1. rock-salt protactinium mononitride: r2SCAN+rVV10 calculated band gap 0.00 eV
2. orthorhombic Tb4O4S3 [Amm2, no. 38]: r2SCANh static dielectric constant 15.6
3. orthorhombic Nb-Mo-Pt compound Nb6Mo5Pt [Immm, no. 71]: DFT (r2SCAN) bulk modulus 228 GPa
4. orthorhombic CaY2Se2S2(001) surface [Pnma, no. 62]: r2SCAN+rVV10 surface energy 0.57 J/m2
5. monoclinic Pb2TeO5 [C2/c, no. 15]: DFT (r2SCAN) lattice thermal conductivity in its best direction at 300 K by the Boltzmann equation in r2SCAN 1.93 W/(m K)
6. tetragonal AGS(211) surface: DFT (r2SCAN) surface energy 0.56 J/m2
7. Zr3GeO8 [I-42m]: r2SCANh electronic permittivity 4.55, lowest optical vibration at Γ 134 cm⁻¹, highest vibration at Γ, with the longitudinal shift 814 cm⁻¹
8. orthorhombic sodium gadolinium titanium oxide NaGdTiO4 [Pbcm, no. 57]: r2SCAN+U with the gap of HSE06, with independent particles film's extinction coefficient k at 365 nm 0.00, film's refractive index n at 365 nm 2.15
9. tetragonal CaY2Ge4O12 [P4/nbm, no. 125]: r2SCAN+rVV10 bulk modulus 123 GPa
10. Sc4Pt2In5 [P2/m]: Meep, on r2SCAN wire-grid extinction ratio at 365 nm 29.6 dB, wire-grid transmittance at 365 nm 66 %
11. Tl2Se [P-3m1]: HSE06+D3 volume 30.4 Å³/atom
12. tetragonal Sr2SbH [P4/nmm, no. 129]: HSE06 with spin-orbit coupling density-of-states mass of the n side's electrons 0.87 mₑ, calculated excess of its least direct gap over that gap 0.25 eV